Simulation summary

When an F atom (bonded to C, and to Hf of the surface) of intact adsorbed hexafluoroacetylacetone (enol) on hydroxylated (001) surface of monoclinic HfO$_2$ with 7.6 bridging OH groups per nm² (areal coverage of 0.95 per square nanometer) is calculated with PBEsol ΔSCF on r2SCAN+rVV10 geometries (remark: not checked against measurements; at best metastable, as a reacted form is lower), the core-level F 1s binding-energy shift (relative to F bonded to C in gaseous Hhfac, 1.32 Å from its heavy neighbour) is -0.89 eV.

When Cl on O's site next to F on O's site in monoclinic ZrO2 [P21/c] (charge 0, on the O site with 3 Zr at 2.05 to 2.16 Å, atom: F with 3 Zr at 2.16 to 2.32 Å, 5 O at 2.51 to 2.74 Å and 1 Cl at 2.59 Å, part of the defect) is calculated with r2SCAN ΔSCF (remark: such values missed their lab check, which had only other elements), the core-level F 1s binding-energy shift (relative to F on O's site at charge +1) is -0.58 eV, the initial-state part of the F 1s shift (relative to F on O's site at charge +1) is -0.38 eV and the final-state (screening) part of the F 1s shift (relative to F on O's site at charge +1) is -0.20 eV.

When an F atom (bonded to Si of the surface) of adsorbed atomic F on am-SiO$_2$ with a surface concentration of 4.1 Si-CH$_3$ moieties per nm² (areal coverage of 0.69 per square nanometer) is calculated with PBEsol ΔSCF on r2SCAN+rVV10 geometries (remark: not checked against measurements; one small patch, and a learned potential made the glass; at best metastable, as a reacted form is lower), the core-level F 1s binding-energy shift (relative to F bonded to H in gaseous HF) is -3.69 eV.